Simulation summary

When rhombohedral Sn7S5SeTe in R3m, No. 160 is calculated with LDA, the formation energy is -0.4 eV/atom.

When monoclinic Pb2BiNbO6 in C2/m, No. 12 is calculated with HSE, the formation energy is -1.7 eV/atom.

We ran GGA-PBEsol on tetragonal NiTaO4 in I-4m2, No. 119 and found that its formation energy is -1.9 eV/atom.

When tetragonal Mg2ScCu in P4mm, No. 99 is calculated with SCAN+rVV10 (remark: doubtful: it includes the strain energy of another functional's geometry), the formation energy is -0.2 eV/atom.

When orthorhombic SrPtSb2 in Cmmm, No. 65 is calculated with HSE, the formation energy is -0.9 eV/atom.

When Zn3SeS2 in Cc is calculated with GGA-PBEsol, the formation energy is -0.8 eV/atom.

When monoclinic C2H3AgClN in P21/m, No. 11 is calculated with optB86b-vdW (remark: doubtful: it includes the strain energy of another functional's geometry), the formation energy is -0.1 eV/atom.

When Zr2HfN in Immm is calculated with LAK (remark: doubtful: it includes the strain energy of another functional's geometry), the formation energy is -1.0 eV/atom.